With rev-vdW-DF2, we obtain for the niobium telluride Nb3Te2 (space group I4/mmm) a formation energy of -0.34 eV per atom.

Calculations on the (103) surface of Sc3As2S (space group Immm) with r2SCAN+rVV10 yield a work function Φ of 3.49 eV.